Pd3Pt4Cu2 in No. 12
functional: DFT (r2SCAN)
mean net atomic charge of Pd from Bader analysis: 0.04 e
mean net atomic charge of Pt from Bader analysis: -0.24 e
mean net atomic charge of Cu from Bader analysis: 0.41 e

HoRu2P2 in No. 139
functional: DFT (r2SCAN)
mean net atomic charge of Ho from Bader analysis: 1.68 e
mean net atomic charge of Ru from Bader analysis: -0.33 e
mean net atomic charge of P from Bader analysis: -0.51 e

C14H20N2O3 in No. 5
functional: r2SCAN+rVV10
mean net atomic charge of C from Bader analysis: 0.23 e
mean net atomic charge of H from Bader analysis: 0.11 e
mean net atomic charge of O from Bader analysis: -1.10 e
mean net atomic charge of N from Bader analysis: -1.06 e

MgTa2B6 in No. 191
functional: DFT (r2SCAN)
mean net atomic charge of Mg from Bader analysis: 1.70 e
mean net atomic charge of Ta from Bader analysis: 1.55 e
mean net atomic charge of B from Bader analysis: -0.80 e

SrSe2 in No. 62
functional: r2SCAN+rVV10
mean net atomic charge of Sr from Bader analysis: 1.48 e
mean net atomic charge of Se from Bader analysis: -0.74 e

Na2Cd(SO4)2 in No. 15
functional: DFT (r2SCAN)
mean net atomic charge of Na from Bader analysis: 0.91 e
mean net atomic charge of Cd from Bader analysis: 1.50 e
mean net atomic charge of S from Bader analysis: 4.07 e
mean net atomic charge of O from Bader analysis: -1.43 e

Ag5TeO5 in No. 12
functional: DFT (r2SCAN)
mean net atomic charge of Ag from Bader analysis: 0.50 e
mean net atomic charge of Te from Bader analysis: 3.42 e
mean net atomic charge of O from Bader analysis: -1.18 e

RbAgCeF6 in No. 149
functional: DFT (r2SCAN)
mean net atomic charge of Rb from Bader analysis: 0.94 e
mean net atomic charge of Ag from Bader analysis: 0.81 e
mean net atomic charge of Ce from Bader analysis: 2.61 e
mean net atomic charge of F from Bader analysis: -0.73 e

Mg2Pt2Ga3 in No. 12
functional: DFT (r2SCAN)
mean net atomic charge of Mg from Bader analysis: 1.61 e
mean net atomic charge of Pt from Bader analysis: -1.96 e
mean net atomic charge of Ga from Bader analysis: 0.24 e

TlTi2Br6 in No. 12
functional: r2SCAN+U+rVV10
mean net atomic charge of Tl from Bader analysis: 0.73 e
mean net atomic charge of Ti from Bader analysis: 1.66 e
mean net atomic charge of Br from Bader analysis: -0.68 e

LaPt2GaGe in No. 129
functional: DFT (r2SCAN)
mean net atomic charge of La from Bader analysis: 1.67 e
mean net atomic charge of Pt from Bader analysis: -1.19 e
mean net atomic charge of Ga from Bader analysis: 0.41 e
mean net atomic charge of Ge from Bader analysis: 0.30 e

C4H7N2O3PZn in No. 19
functional: r2SCAN+rVV10
mean net atomic charge of Zn from Bader analysis: 1.37 e
mean net atomic charge of C from Bader analysis: 0.54 e
mean net atomic charge of P from Bader analysis: 3.67 e
mean net atomic charge of O from Bader analysis: -1.52 e
mean net atomic charge of N from Bader analysis: -1.35 e
mean net atomic charge of H from Bader analysis: 0.01 e